{"formula": "Cl lattice diffusion in bcc Mo", "xc": "PBEsol", "remark": "the same calculation in r2SCAN missed its lab check", "migration barrier of the Cl interstitial or interstitialcy [eV]": 0.06}
{"formula": "bare Cu(111) surface", "case": "reaction HfCp(NMe2)3 → Hf(C5H5)(NMe2)2* + NMe2* (HfCp(NMe2)3 = (cyclopentadienyl)tris(dimethylamido)hafnium) at a full inhibitor layer of pyrrole (bound by pyrrole → C4H4N* + ½ H2; 4.0 per nm²), less one molecule per cell,, 1.48 nm² of surface per supercell", "xc": "rev-vdW-DF2//r2SCAN+rVV10", "remark": "not checked against measurements; a surface atom is drawn up, over an unknown barrier; from a constrained structure, not a true saddle; the inhibitors move aside, over an unknown barrier", "E_TS relative to the separated reactants [eV]": 0.62, "activation barrier relative to the adsorbed state [eV]": 1.57, "shift of the transition-state energy by the inhibitor, inhibited less uninhibited surface, each at its best site [eV]": 0.81}
{"formula": "C2H4 adsorbed on the clean NiAl(110) surface", "case": "undissociated, 1.08 molecules/nm²", "xc": "r2SCAN+rVV10", "remark": "this method missed its lab check", "E_ads (negative for stable adsorption) [eV]": -0.63}
{"formula": "polar orthorhombic (Pca21) HfO2 with Ca on 6.25% of the cation sites and compensating vacancies on 3.12% of the O sites", "case": "(001) film at 0% biaxial strain, one quasi-random Hf30Ca2O62 cell, single domain, axis 1 the long one and 3 along the polarization as counted from fluorite", "xc": "r2SCAN+rVV10", "remark": "not checked against measurements", "piezoelectric stress coefficient e33 [C m⁻²]": -1.18, "piezoelectric stress coefficient e31 [C m⁻²]": -1.13, "piezoelectric stress coefficient e32 [C m⁻²]": -1.41, "piezoelectric stress coefficient e15 [C m⁻²]": -0.18, "piezoelectric stress coefficient e24 [C m⁻²]": 0.52}